DFT results

formula & symmetry & system & theory & remark & result \\
\hline
amorphous SiO2 with 4.1 OH per nm² & - & band of the bend of OH bonded to Si (mixed with the motion of the slab's own bonds; the lower in wavenumber of 2 such; one mode per cell) at the reacting site before the step O-H* + SiHCl3 → O-SiHCl2* + HCl, 1.5 nm² cell & GGA-PBEsol & such values missed their lab check in r2SCAN+rVV10; one small patch, and a learned potential made the glass; less sure, as it couples to atoms that were held & harmonic wavenumber 812 cm-1 \\
(V_O + Cl) near the interface of amorphous SiO$_2$ with overlying orthorhombic HfO$_2$(100) & - & at a depth of 0.7 Å in orthorhombic HfO$_2$, measured from interface 1 & HISS & one site in one model; shallow levels aren't counted & stable charge with the Fermi level at the VBM of orthorhombic HfO2 1 e; stable charge with the Fermi level at the CBM of orthorhombic HfO2 -1 e \\
In-Ga-Zn oxide (amorphous, 2:1:1 metal atomic ratio) & - & Zn atom (neighbours O at 1.88, 2.05, 2.07 and 2.41 Å; H at 1.80 Å; nearest metal In at 2.83 Å; 1.8 Å from the defect) at an O vacancy holding one H (charge -1; as H on metal; the missing O was bonded to 1 Ga and 2 Zn; nearest metals Zn at 1.6 Å, Ga at 1.6 Å, Zn at 2.6 Å, Zn at 2.7 Å and Zn at 3.4 Å) & r2SCAN ΔSCF & not checked against measurements; a learned potential made the glass; it may ionize in a larger cell; metals trap two of the electrons, and in HSE06 such forms are almost never as stable as charge +1; without the cell's charged background, about 0.2 eV higher per unit of positive charge & core-level Zn 2p binding-energy shift (relative to its element's mean in the defect-free film) -0.14 eV \\
N_O near the SiO$_2$/Al$_{0.25}$Ga$_{0.75}$N polar-face interfaces & - & a-SiO$_2$/Al$_{0.25}$Ga$_{0.75}$N(000-1) N-face, interface 2, 5.5 Å into the a-SiO$_2$, site bonded to 2 Si & HSE & one site in one model & net spin moment (charge state +2) 1 μB; length of the N atom's shortest bond, to O (charge state +2) 1.303 Å; intrinsic atomic orbital (IAO) charge of the N atom (charge state +2) -0.34 e; largest Hirshfeld spin of one atom, on N (charge state +2) 0.52 μB \\
TS geometry for migration of atomic phosphorus into the IrAl(110) surface terminated by both Al and Ir & - & P coverage 2.0 nm⁻², path between the lowest-energy surface site and the lowest-energy site at 2.15–4.3 Å depth & rev-vdW-DF2 & a whole plane shifted sideways, so it may depend on the slab's size; the saddle leads to a state with a displaced host atom & largest displacement of a host atom 1.35 Å; strain energy of the host lattice 6.07 eV \\
In-Ga-Zn oxide (amorphous, 1:3:6 metal atomic ratio) & - & O atom (bonded to 2 In and 2 Zn; 3.79 Å from the defect) at an O vacancy (charge +2; the missing O was bonded to 2 Ga and 1 Zn; nearest metals Ga at 1.8 Å, Zn at 1.9 Å, Ga at 2.7 Å, In at 3.1 Å and Zn at 3.1 Å) & r²SCAN & such values missed their lab check; a learned potential made the glass & quadrupole coupling C_Q of ¹⁷O 3.30 MHz; field-gradient asymmetry η 0.56 \\
alpha-alumina & - & N interstitial defect, M$_{tot}$ = 2 μ_B at q = +1, M$_{tot}$ = 1 μ_B at q = 0 & DD-r2SCAN & the same atoms are lower as another defect & transition level above valence band (+1/0) 3.50 eV; transition level below conduction band (+1/0) 6.65 eV \\
c-indium oxide & - & defect pair of Zn on the In site and N on the O site, charge +3, spin 1/2, on the In site with 6 O at a mean 2.19 Å, about C1 symmetry, nucleus: In with 6 O at 2.11 to 2.36 Å, 3.43 Å from the atom with the most spin & HSE & - & quadrupole coupling eQVzz/h of ¹¹⁵In 255 MHz; field-gradient asymmetry η 0.26; net spin on the atom (in its Voronoi cell) 0.005 electrons; net s spin on the atom (in its PAW sphere) 0.001 electrons; net p spin on the atom (in its PAW sphere) 0.002 electrons; net d spin on the atom (in its PAW sphere) 0.002 electrons \\
ferroelectric orthorhombic hafnium oxide & - & O interstitial, M$_{tot}$ = 1 μ_B at q = +1, M$_{tot}$ = 0 μ_B at q = 0 & DD-r2SCAN & one charge is never the lowest (negative U) & mass-weighted displacement ΔQ between the charge states (+1/0) 3.16 amu^½ Å; largest displacement of an atom between the charge states (+1/0) 0.22 Å \\
reaction C$_6$H$_6$* → CHCHCHCHCHCH* on Pt(111) & - & - & harmonic transition-state theory on RPBE//rev-vdW-DF2 & - & log10 of the forward rate constant in s⁻¹ (200 °C) -5.9; log10 of the forward rate constant in s⁻¹ (300 °C) -2.5; log10 of the forward rate constant in s⁻¹ (400 °C) -0.1; log10 of the backward rate constant in s⁻¹ (300 °C) 6.0; log10 of the reaction probability per collision from the gas (300 °C) -18.7 \\
β-ZrF$_4$(100) carrying one extra ZrF$_4$ formula unit & - & reaction Zr* + 4 F* + 4 NH3(g) → Zr(NH2)4(g) + 4 HF(g) at the added Zr atom (originally bonded to 6 F), 1.54 nm² surface cell & rev-vdW-DF2//r2SCAN+rVV10 & r2SCAN+rVV10 missed its lab check on which materials etch & overall reaction energy per atom removed 6.46 eV \\
gas-phase PtHCl(CO)$_2$ + AlH$_3$ ligand-exchange product complex before dissociation into PtH$_2$(CO)$_2$ and AlH$_2$Cl & - & multiplicity: singlet & ωB97X-D3(BJ) & - & Pt-Cl distance (bond that the reaction breaks) 3.89 Å; Pt-Cl Mayer bond order (bond that the reaction breaks) 0.00; Al-H distance (bond that the reaction breaks) 1.83 Å; Al-H Mayer bond order (bond that the reaction breaks) 0.44; Pt-H distance (bond that the reaction forms) 1.76 Å; Pt-H Mayer bond order (bond that the reaction forms) 0.46 \\
amorphous In-Zn-O with In:Zn = 2:1 & - & Zn atom (bonded to 4 O; 3.89 Å from the defect) at an O vacancy holding one H (charge -1; as H on metal; the missing O was bonded to 3 In; nearest metals In at 1.9 Å, In at 2.0 Å, In at 2.7 Å, Zn at 3.0 Å and Zn at 3.1 Å) & r²SCAN & not checked against measurements; a learned potential made the glass; it may ionize in a larger cell; metals trap two of the electrons, and in HSE06 such forms are almost never as stable as charge +1; without the cell's charged background, about 0.2 eV higher per unit of positive charge; with the core hole its sign may differ & initial-state Zn 1s binding-energy shift (relative to its element's mean in the defect-free film) -0.08 eV; initial-state Zn 1s binding-energy shift (relative to the same atom without the defect) -0.01 eV \\
F on O's site in amorphous In-Ga oxide (In:Ga = 3:1) & - & - & HSE & a learned potential made the glass; not checked against measurements; a lower hop is often missed; one hop doesn't show how mobile it is & standard deviation over sites of the lowest single-hop barrier (charge +1, F moves to another place) 0.54 eV \\
CuAu-type In$_{0.5}$Ga$_{0.5}$As & - & defect pair of a H interstitial defect and S on the As site, In and Ga in alternate (001) planes (the real alloy is mostly random), charge 0, Cs symmetry, local vibrational mode: the 3rd highest of 5, a bend or wag of H across its bond to Ga & PBEsol at r2SCAN's lattice & - & harmonic wavenumber (64-site cell, one k-point) 654 cm-1 \\
Si–N scission reaction between F⁻ and a water-solvated silicon nitride cluster (Si(NH$_2$)$_3$-NH$_2$) & - & 4 extra explicit H2O, [etchant] = 1 M, associative pathway & PBE0-D3(BJ)/SMD//B3LYP-D4 & this method missed its lab check; the change with temperature is unreliable; ωB97M-V's Si-N barriers are far below those from measured etch rates & log10 of the Eyring rate per bond in s⁻¹ (80 °C, 1 mol/L of etchant) 3.1 \\
amorphous HfOF$_2$ & - & reaction Hf* + 4 F* + Ga(NMe2)3(g) → Hf vacancy + HfF3(NMe2)(g) + GaF(NMe2)2(g) at a top Hf atom (originally bonded to 6 F), 1.39 nm² surface cell & rev-vdW-DF2//r2SCAN+rVV10 & r2SCAN+rVV10 missed its lab check on which materials etch; one site of one small amorphous model & overall reaction energy per atom removed 2.62 eV \\
clean (111) surface of Cu$_2$O & - & F atom (bonded to Cu of the surface; one of 2 alike) of reacted NF3 (split into NO (with O from the slab, with no bond to the surface) and 3 × F (on Cu)), surface concentration Γ = 0.81 nm⁻² & HSE06 ΔSCF on r2SCAN+rVV10 geometries & its lab check passed, but had no case like this; another termination may be more stable; the surface is metastable, as it has a lower form; includes a rearrangement of the slab; other products may be lower; less sure, as electrons probably drifted into a level that the hole pulls down & core-level F 1s binding energy (from the vacuum level of the adsorbate-free surface, calibrated to one measured line) 687.88 eV \\
diffusive transport of phosphorus in the bulk of rhodium & - & - & GGA-PBEsol & the same calculation in r2SCAN missed its lab check & migration barrier of the pair of substitutional P and a vacancy on Rh sites 0.79 eV; migration barrier of the P interstitial or interstitialcy 2.21 eV \\
Mg substituting for Ti at the (131) twin boundary in C54 TiSi2 & - & 1.37 solute atoms per nm², with a the shortest axis and c the longest & RPBE & not checked against measurements & segregation energy from the same sort of site in bulk TiSi2 (negative if bound) (most stable site) -0.48 eV \\
a-Al$_2$O$_3$ on a-InGaZnO$_4$ & - & Ga atom (bonded to 1 N at 1.78 Å and 2 O at 1.78 to 1.79 Å; bonded to the added N; 0.8 Å into the amorphous InGaZnO4 from the interface) at an O vacancy with 2 N in place of 2 O beside it (charge 0; 0.6 Å into the amorphous InGaZnO4 from the interface) in a stack & HSE & one small model of the interface; includes a wider rearrangement of the stack & intrinsic-atomic-orbital (IAO) charge of Ga (ground state) 1.10 e \\
HfSi2 & Cmcm & free-standing 0.92 nm diameter [001] nanowire, 15 atoms per repeat, as Hf5Si10, 300 K, current along the wire & PBEsol on rescaled r2SCAN geometries & not checked against measurements; partly reconstructed from the ideal cut & ballistic conductance 2.42 G₀; ballistic conductance per cross-sectional area 0.284 ×10¹⁵ S/m²; ratio to the bulk's ballistic conductance per area 0.674; ratio to the bulk's conductivity (at the same constant relaxation time) 0.215; share of the ballistic conductance in the majority spin channel 51 % \\
4L GaSe (stacking sequence AbbA CaaC BccB CbbC, from the bottom) & - & sites labeled bottom to top, uppercase for anions and lowercase for cations & r2SCAN+rVV10 & not checked against measurements & share of the conduction band minimum on layer 1 from the bottom 17 %; share of the conduction band minimum on layer 2 from the bottom 30 %; share of the conduction band minimum on layer 3 from the bottom 32 %; share of the conduction band minimum on layer 4 from the bottom 20 % \\
atomic Cl adsorbed on 4H-SiC(0001), with one H on each top Si atom & - & coverage 1.02 per nm², reacted: HCl (with H from the surface, unbound) & r2SCAN+rVV10 & - & shortest bond from adsorbate Cl to surface H 1.34 Å \\
Zn at the Σ9 (114)[1-10] symmetric tilt grain boundary in bcc W & - & substituting for W, 4.69 solute atoms per nm² & r2SCAN + Landauer transport & this method missed its lab check on pure metals' clean boundaries; may not be converged & specific resistance added to the clean boundary's 0.45 fΩ m²; specific resistance 1.77 fΩ m²; mean electron reflection probability 60.7 %; Landauer conductance per area 0.3422 ×10¹⁵ S/m² \\
splitting of surface-bound SiHCl$_3$ into adsorbed SiHCl$_2$ and one chlorine adatom on the silicon-terminated (10-12) face of TaSi$_2$ precovered with 7.9 bromine atoms per square nanometer & - & surface cell area 1.53 nm² & r2SCAN+rVV10//rev-vdW-DF2 & the same calculation in rev-vdW-DF2 missed its lab check on clean surfaces' barriers; the surface itself rearranges; the layer rearranges into a lower form than its reference; the layer rearranges into a higher form than its reference, and a lower one may exist; the layer has a lower arrangement that the search missed; may include a further rebuilding of the surface; only an estimate, as no saddle converged & reverse activation barrier from the separately adsorbed products 1.57 eV \\
ordered Hf$_{0.5}$Zr$_{0.5}$O$_2$ & Pc, No. 7 & defect pair of a H interstitial defect and Ti on the Hf site, polar orthorhombic phase, Hf and Zr in alternate (001) planes, charge -3, spin 1, about C1 symmetry, nucleus: O with 2 Zr at 2.05 to 2.33 Å, 1 H at 2.15 Å, 1 Hf at 2.17 Å and 1 Ti at 2.26 Å, 2.26 Å from the atom with the most spin & HSE & - & principal ¹⁷O hyperfine value (smallest in size) 0.99 MHz; principal ¹⁷O hyperfine value (middle in size) 2.08 MHz; principal ¹⁷O hyperfine value (largest in size) 2.58 MHz; core-polarization part of the isotropic ¹⁷O hyperfine coupling -0.07 MHz \\
solid Cr(C10H10)(CO)3 (C10H10 has SMILES CC1=Cc2ccccc2C1) & - & crystallizing as discrete molecules in P212121, with Z = 4 for the primitive cell & r2SCAN-D4//rev-vdW-DF2 & the same calculation in rev-vdW-DF2 missed its lab check on differences between like compounds & static sublimation energy (no vibrations) 115.2 kJ/mol; sublimation enthalpy at 298 K 109.7 kJ/mol; D4 dispersion part of the static sublimation energy 62.4 kJ/mol \\
interstitially incorporated Co in amorphous Si$_4$O$_5$N$_2$ & - & lowest-energy site per supercell, averaged over supercells & HSE06 on r2SCAN geometries & not checked against measurements; a learned potential made the glass & transition level above valence band (+2/+1) 1.64 eV \\
(2×2)-O/Ir(111), 0.25 ML in fcc hollow sites & - & band of the bend of CH bonded to two C and Ru (mixed with the twist of CH2 bonded to two C; C-C stretch of CH bonded to two C and Ru; the 3rd highest in wavenumber of 6 such; 5 modes per cell) at the reacting site after the step Ru(EtCp)2 → C14H17Ru* + H* (Ru(EtCp)2 dissociates at a C-H bond of an ethyl's CH3), cell area 1.0 nm² & GGA-PBEsol & not checked against measurements; the product may have lower forms & infrared intensity (per cell, field normal to the surface) 0.6 km/mol \\
tetragonal SrTiO3 & I4/mcm & Al on Ti's site next to interstitial H, charge 0, C1 but nearly Cs symmetry, local vibrational mode: the highest of 3, mainly a stretch of O-H & r²SCAN & the perfect host has unstable modes in r2SCAN; the neighbours' giving way would lower it by roughly 3% & anharmonic fundamental wavenumber (along this mode alone) 3388 cm-1; anharmonic first-overtone wavenumber 6558 cm-1; anharmonic fundamental wavenumber (with D in place of H) 2507 cm-1; anharmonic H/D wavenumber ratio 1.351; anharmonic change of the wavenumber (from the harmonic one) -5.7 % \\
H2 adsorbed on Si-terminated NiSi2(111) precovered with 13.0 Ni per nm² & - & 1.15 nm² cell & r2SCAN+rVV10//rev-vdW-DF2 & the same calculation in rev-vdW-DF2 missed its lab check on clean surfaces & adsorption energy (negative if bound) -0.70 eV \\